DFT results

With r2SCAN, we obtain for monoclinic TaFeSr2O6(100) surface (P21/c) an E_surf of 1.3 J/m2. With r²SCAN+rVV10, we obtain for hexagonal AlInS3(11-20) surface (P61) an E_surf of 0.6 J/m2. Calculations on the (010) surface of Sc3Co2Ge3 (Cmcm) (no spin) with PBEsol yield an E_surf of 1.3 J/m2. With r2SCAN, we obtain for orthorhombic Pd2Sr2Ge(100) surface (Fdd2) an E_surf of 0.9 J/m2. Calculations on the (001) surface of TlCl2 (I41/a) with r2SCAN yield an E_surf of 0.1 J/m2. Calculations on the (001) surface of HfTaB2 (Amm2) with r2SCAN yield an E_surf of 2.8 J/m2. With r2SCAN, we obtain for the (111) surface of Ta5Mn3 (P-4m2) an E_surf of 2.5 J/m2. Calculations on monoclinic ZnBa2TeO6(11-1) surface (C2/m) with r2SCAN yield an E_surf of 0.8 J/m2.